DFT results

We ran r²SCAN on YAuSn in #186 and found that its high-energy cut-off of the phonon spectrum is 23 meV.

We ran r²SCAN on SrPdSi$_3$ in #107 and found that its high-energy cut-off of the phonon spectrum is 44 meV.

We ran PBEsol + spin-orbit coupling on Sr$_2$IrPt$_3$Al$_4$ in #115 and found that its high-energy cut-off of the phonon spectrum is 44 meV.

When BaPt in #194 is calculated with r²SCAN, the high-energy cut-off of the phonon spectrum is 18 meV.

When BaPd$_2$P$_2$ in #123 is calculated with r²SCAN, the high-energy cut-off of the phonon spectrum is 46 meV.

When Y$_3$IrPt$_2$Sn$_3$ in #189 is calculated with PBEsol + spin-orbit coupling, the high-energy cut-off of the phonon spectrum is 25 meV.

When NiIrZn$_2$ in #123 is calculated with r²SCAN, the high-energy cut-off of the phonon spectrum is 36 meV.

We ran r²SCAN on Ti$_8$ON$_7$ in #225 and found that its high-energy cut-off of the phonon spectrum is 84 meV.

When HfZrC2 in R-3m is calculated with PBEsol + spin-orbit coupling, the high-energy cut-off of the phonon spectrum is 84 meV.

When BaRuIrGe$_2$ in #119 is calculated with r²SCAN, the high-energy cut-off of the phonon spectrum is 34 meV.

When cubic Laves phase LuIr$_2$ is calculated with PBEsol + spin-orbit coupling, the high-energy cut-off of the phonon spectrum is 30 meV.

We ran r²SCAN on HfCuSn in #186 and found that its high-energy cut-off of the phonon spectrum is 27 meV.